Computed values

## surface reaction cyclo[CH2CH2CH2CH2CHCH](ads) → cyclo[CH2CH2CH2CHCHCH](ads) + H(ads) on Ru(0001)
harmonic transition-state theory on rev-vdW-DF2 results
remark: this method missed its lab check on barriers
log10 of the forward rate constant in s⁻¹ at 200 °C: 12.8
log10 of the forward rate constant in s⁻¹ at 300 °C: 12.8
log10 of the forward rate constant in s⁻¹ at 400 °C: 12.8
log10 of the reverse rate constant in s⁻¹ at 300 °C, per site at unit coverages: 6.4
log10 of the reactive sticking probability at 300 °C: 0.0

## the reaction MoOF2* → MoF2* + O* on Mo(110)
harmonic transition-state theory on RPBE//rev-vdW-DF2 results
remark: the saddle has no imaginary mode on a rigid slab; the barrier may be too low, as DFT didn't follow the whole path
log10 of the forward rate constant in s⁻¹ at 200 °C: 10.0
log10 of the forward rate constant in s⁻¹ at 300 °C: 10.4
log10 of the forward rate constant in s⁻¹ at 400 °C: 10.7
log10 of the reverse rate constant in s⁻¹ at 300 °C, per site at unit coverages: 5.6

## the reaction (Cp)* → cyclo[CCHCHCHCH]* + H* on Si-terminated C54-TiSi2(111)
harmonic transition-state theory on RPBE//rev-vdW-DF2 results
remark: the surface itself rearranges
log10 of the forward rate constant in s⁻¹ at 200 °C: 4.3
log10 of the forward rate constant in s⁻¹ at 300 °C: 5.9
log10 of the forward rate constant in s⁻¹ at 400 °C: 7.1
log10 of the reverse rate constant in s⁻¹ at 300 °C, per site at unit coverages: 9.7

## bond scission of adsorbed SiH2 that gives SiH* and H* on rhodium (111)
harmonic transition-state theory on optB88-vdW//rev-vdW-DF2 results
remark: the same calculation in rev-vdW-DF2 missed its lab check on barriers; a bond is so stretched that an adsorbate may be little more than its pieces; further bonds break past the saddle
log10 of the forward rate constant in s⁻¹ at 200 °C: 12.9
log10 of the forward rate constant in s⁻¹ at 300 °C: 12.9
log10 of the forward rate constant in s⁻¹ at 400 °C: 12.9

## dissociation of Si(CH3)2(OC(CH3)(CHC(CH3)(O)))* into Si(CH3)(OC(CH3)(CHC(CH3)(O)))* and CH3* on Ir(111)
harmonic transition-state theory on optB88-vdW//rev-vdW-DF2 results
remark: the same calculation in rev-vdW-DF2 missed its lab check on barriers
log10 of the forward rate constant in s⁻¹ at 200 °C: 7.9
log10 of the forward rate constant in s⁻¹ at 300 °C: 8.6
log10 of the forward rate constant in s⁻¹ at 400 °C: 9.1
log10 of the reverse rate constant in s⁻¹ at 300 °C, per site at unit coverages: 5.2